First-principles data

[PET-OMat-S (machine-learned potential)] Ti5Ga2N3 [R-3m]: arithmetic mean of the Voigt and Reuss shear moduli = 104.7 GPa, Young's modulus E in the Hill approximation = 257.6 GPa, elastic stiffness constant C11 = 288.4 GPa, elastic stiffness constant C12 = 79.11 GPa, elastic stiffness constant C13 = 107.1 GPa, elastic stiffness constant C33 = 266.8 GPa
[MS-B86bl] ordered Cd0.75Hg0.25Se0.5Te0.5 [No. 6], Sb_Se (next to 3 Cd and 1 Hg), 1 in 8 (remark: doubtful): net spin magnetization integrated over the cell = 0.446 Bohr magnetons, largest local spin magnetic moment μ_spin = 0.079 Bohr magnetons